DFT-LDA predicts that a neutral In vacancy (VIn) (site 1 of 2) in rhombohedral KScIn2Br6 [R3] (calculated in a cell of 30 atoms) (remark: doubtful) has a total spin moment ms of the cell of 0.002 μ_B and a max. atomic spin moment ms of 0.001 μ_B.